{"formula": "theta-Al2O3", "sg": "C2/m", "case": "magnesium substituting for aluminum paired with hafnium substituting for aluminum (MgAl–HfAl), charge -1, spin 1/2, on the Al site with 6 O at a mean 1.93 Å and the Al site with 6 O at a mean 1.93 Å, about C1 symmetry, nucleus: Al with 4 O at 1.75 to 1.80 Å, 3.01 Å from the atom with the most spin", "xc": "HSE06 hybrid DFT", "remark": "the isotropic part lacks core polarization", "smallest-magnitude principal component of A(²⁷Al) [MHz]": 8.97, "intermediate-magnitude principal value of the ²⁷Al hyperfine tensor [MHz]": 9.88, "²⁷Al principal hyperfine constant Aii (largest in magnitude) [MHz]": 27.4}